DFT results

r2SCAN on r2SCAN+rVV10 geometries gives an S atom (in C2H5S; bonded to C, and to 2 Si of the surface) of reacted EtSH (split into C2H5S (on Si) and H (on Si)) on bare NiSi(010), in the setting Pnma, whose b is the shortest axis (coverage 0.89 per nm²) (remark: the thin slab distorts; the surface is metastable, as it has a lower form; other products may be lower) a Bader charge of S (ground state) of -0.73 e, a Bader charge of S (with the core hole, counting its charge) of -0.52 e and an adsorbate's gain of Bader electrons with the core hole (which overstates the charge transfer) of 0.57.

r2SCAN predicts that niobium substituting for gallium in beta-gallium(III) oxide (C2/m, no. 12) (ground-state configuration in each charge state) (remark: not checked against measurements) has a transition level above valence band (+2/+1) of 2.34 eV, a pressure coefficient of the transition level's height above the valence band (+2/+1) of 4 meV/GPa and a pressure coefficient of the transition level's depth below the conduction band (+2/+1) of 41 meV/GPa.

r2SCAN gives B on Ge's site next to a vacancy of Si in zinc-blende SiGe (F-43m) (an ordered alloy, net spin 0 μB at charge +1 and 1 μB at charge 0) (remark: one charge would lose its carrier to a band; such energies were too low in their lab check) a vertical emission energy if radiative (electron capture at charge +1) of 0.73 eV.

r2SCAN predicts that Pca2₁ Hf0.25Zr0.75O2 with 6.25% Ce on the cation sites (fully relaxed Zr23Hf7Ce2O64 supercell, one special quasi-random structure) (remark: not checked against measurements) has a mean optical permittivity of 5.09.

transition-state theory on r2SCAN+rVV10 gives MoCl5 adsorbed on a full inhibitor layer of butylphosphonic acid (bound by BuPO3H2 + OH* → PC4H10O3* + H2O; 3.4 per nm²), less one molecule per cell, on amorphous SiO2 surface bearing 4.1 OH groups per nm² (in-plane cell area 1.45 nm²) (remark: not checked against measurements; one patch of a glass that a learned potential made; the slab has a lower form; with estimated vibrations) a Arrhenius activation energy of molecular desorption (400 °C) of 1.60 eV, a log10 of the prefactor of molecular desorption in s⁻¹ (400 °C) of 17.6, a log10 of the rate constant of molecular desorption in s⁻¹ (250 °C) of 2.2, a log10 of the rate constant of molecular desorption in s⁻¹ (400 °C) of 5.6 and a log10 of the rate constant of molecular desorption in s⁻¹ (550 °C) of 7.8.

r2SCAN ΔSCF gives Cu on Zn's site next to F on O's site in wurtzite ZnO (P63mc) (charge 0, atom: Zn with 3 O at 1.93 to 1.94 Å and 1 F at 2.08 Å, 2.1 Å from the defect) (remark: such values missed their lab check, which had only other elements) a core-level Zn 2p binding-energy shift (relative to the perfect crystal) of 0.48 eV, an initial-state part of the Zn 2p shift (relative to the perfect crystal) of 0.40 eV and a final-state (screening) part of the Zn 2p shift (relative to the perfect crystal) of 0.08 eV.

r2SCAN gives an O atom (neighbours Ga at 1.94 Å (which has 3 O), Ga at 1.97 Å (5 O), In at 2.22 Å (6 O), In at 2.34 Å (5 O); 2.84 Å from the defect) at an O vacancy (charge +1; the missing O was bonded to 1 In and 2 Ga; nearest metals Ga at 1.5 Å, Ga at 2.5 Å, In at 2.6 Å, In at 3.4 Å and Ga at 3.6 Å) in non-crystalline In-Ga oxide of metal composition In:Ga = 1:5 (remark: a learned potential made the glass; this form is never the stable one in HSE06) a net s spin on the atom (in its PAW sphere) of 0.008 electrons and a net p spin on the atom (in its PAW sphere) of 0.043 electrons.

PBEsol ΔSCF on r2SCAN+rVV10 geometries predicts that a C atom (in C2H5Ga; bonded to 2 H, C and Ga) of reacted GaEt3 (split into C2H5Ga (on Al and Ru) and 2 × C2H5 (on Ru)) on pristine RuAl(110) (surface concentration Γ = 1.00 nm⁻²) (remark: its lab check passed, but had no case like this; other products may be lower) has a core-level C 1s binding energy (from the Fermi level, calibrated to one measured line) of 284.05 eV.